| Formula | Symmetry | Functional | Electron occupation of the 2p subshell per oxygen atom | DOS-weighted average of E − E_VBM over occupied O 2p states [eV] |
|---|---|---|---|---|
| BaIn2O4 | P21/m | r2SCAN | 5.1 | -1.50 |